Calculated properties

- surface reaction CH3NH2_ads → CH3NH_ads + H_ads on single-crystal Mo(111): harmonic transition-state theory on r2SCAN+rVV10//rev-vdW-DF2 (remark: the same calculation in rev-vdW-DF2 missed its lab check on barriers) log10(k_1/s⁻¹), forward step, T = 200 °C 5.8, log10(k_1/s⁻¹), forward step, T = 300 °C 7.0, log10(k_1/s⁻¹), forward step, T = 400 °C 7.8, base-10 logarithm of the per-site reverse rate constant in s⁻¹ at 300 °C and unit coverages -0.8, log10 of the reactive sticking coefficient at 300 °C 0.0
- surface reaction CH3CHCHC_ads → CH3CCHC_ads + H_ads on single-crystal Ru(10-11): harmonic transition-state theory on RPBE//rev-vdW-DF2 log10(k_1/s⁻¹), forward step, T = 200 °C 8.5, log10(k_1/s⁻¹), forward step, T = 300 °C 9.3, log10(k_1/s⁻¹), forward step, T = 400 °C 9.9, base-10 logarithm of the per-site reverse rate constant in s⁻¹ at 300 °C and unit coverages 7.3